Calculated properties

1. ZrSe2, sheet: DFT-HSE06 computed band gap 1.01 eV
2. rhombohedral NiRuSi4 in R-3m, no. 166: DFT-r2SCAN computed band gap 0.00 eV